First-principles data

amorphous Si$_{3}$N$_{4}$ with 4.3 NH$_{2}$ and 4.3 NH per 100 Å² of surface, reaction N-H* + MoCl5 → N-MoCl4* + HCl at a full inhibitor layer of 2,2,6,6-tetramethyl-3,5-heptanedione (enol) (bound by Hthd + NH2* → C11H19O2* + NH3; 1.7 per nm²), less one molecule per cell,, 1.16 nm² cell, gas at 10 Pa; transition-state theory on rev-vdW-DF2//r2SCAN+rVV10 (remark: not checked against measurements; an unconfirmed saddle; its edge-sharing tetrahedra may be unusually reactive; one patch of a glass that a learned potential made; the adsorbed precursor is ionized, so this holds only at about one per cell; the reference layer relaxed to a lower form; the slab has a lower form; with estimated vibrations); Arrhenius activation energy of the reaction from the adsorbed state (400 °C): 0.08 eV; log10 of the rate constant of the reaction from the adsorbed state in s⁻¹ (400 °C): 9.9
wurtzite AlN [#186], C$_\text{Al}$, charge +2, spin 1/2, about Cs symmetry; DD-PBE0 on HSE06 geometries; net spin on all the Al atoms: 0.01 electrons; net spin on all the C atoms: 0.00 electrons; net spin on all the N atoms: 0.98 electrons
the Σ3 (112) twin boundary in B20 CoSi; PBEsol + Landauer transport (remark: the same calculation in r2SCAN missed its lab check on pure metals' clean boundaries; sensitive to the cell, as the crystal has few channels; its magnetic state is unsure); specific resistance of one spin channel alone (spin up): 41.5 fΩ m²; specific resistance of one spin channel alone (spin down): 41.5 fΩ m²
amorphous In-Zn-O with In:Zn = 1:5, O atom (bonded to 4 Zn; 2.76 Å from the defect) at an O vacancy holding one H (charge +1; as H on metal; the missing O was bonded to 1 In and 4 Zn; nearest metals Zn at 1.8 Å, Zn at 2.2 Å, In at 2.2 Å, Zn at 2.6 Å and Zn at 2.7 Å); HSE06 on r2SCAN geometries (remark: such values missed their lab check; a learned potential made the glass); quadrupole coupling C_Q of ¹⁷O: 2.03 MHz
the gas-phase dissociation SnMe2(OMe)⁺ → SnMe(OMe) + CH3⁺; ωB97M-V//ωB97X-D3(BJ) (remark: not checked against measurements); dissociation energy at 0 K: 4.46 eV
SiCl* on Rh(111); r2SCAN+rVV10//rev-vdW-DF2 (remark: the same calculation in rev-vdW-DF2 missed its lab check; the slab's lower magnetic state isn't used); formation energy (against SiH4(g), HCl(g) and H2(g)): -3.07 eV
face-centred cubic Ir(111) contact with a 7-atomic-layer hexagonal close-packed Ti(0001) interlayer, listed from the bottom up, matched at 16:13:16 surface cells, strained by up to 1.8%, each crystal's close-packed rows turned from the last one's by 14° then 14°, the two leads twinned; PBEsol + Landauer transport (remark: the same calculation in r2SCAN missed its lab check on sharp joins of pure metals; an idealized interface); specific resistance: 3.62 fΩ m²; mean electron reflection probability: 87.4 %; Landauer conductance per area: 0.2412 ×10¹⁵ S/m²
H-terminated Si(110) (one H per surface Si atom), etch step (*Si)(*SiH)2SiH + HF(g) + NH3(g) → (*Si)(*SiH)2SiF + H2(g) + NH3(g) (HF replacing H, with NH3 as the proton's relay), 1.25 nm² cell; r2SCAN+rVV10 (remark: so low a frequency is only rough); lower bound on the transition state's imaginary frequency: 75 cm-1